First-principles data

## monoclinic F<sub>5</sub>SnW (space group C2/c)
r2SCAN+U results
calculated energy band gap: 3.1 eV

## orthorhombic Fe<sub>2</sub>O<sub>9</sub>Te<sub>3</sub> (space group Pnma)
r2SCAN+U results
K/μ: 1.32
compressional wave velocity: 4.18 km/s
speed of sound (transverse waves): 2.56 km/s
Debye velocity: 2.83 km/s
T<sub>D</sub>: 347 K
minimal lattice thermal conductivity (k<sub>min</sub>): 0.88 W m-1 K-1